Calculated properties

According to r2SCAN meta-GGA, Li incorporated on the Mg sublattice in Mg2PdBi in P4/mmm (1/16 substitution) has a N(E) within ~0.4 eV of EF of 0.327 states/eV per atom.
At the DFT-LDA level, Cl incorporated on the Se sublattice (next to 3 Pt) in Pt3NiSe8 in R-3m (1/32 substitution) shows a N(E) within ~0.4 eV of EF of 0.301 states/eV per atom.
At the r2SCAN meta-GGA level, Nb incorporated on the Ni sublattice in Ti2Ni in Fd-3m (1/8 substitution) shows a N(E) within ~0.4 eV of EF of 0.996 states/eV per atom.
At the HSEsol level, a neutral Fe vacancy in FeCoSi in P-62m (calculated in a cell of 27 atoms) shows a N(E) within ~0.4 eV of EF of 0.240 states/eV per atom, a spin polarization P close to the Fermi level of -8.44 %, a total spin moment ms of the cell of 29.03 μB and a maximum site-projected spin moment of 3.072 μB.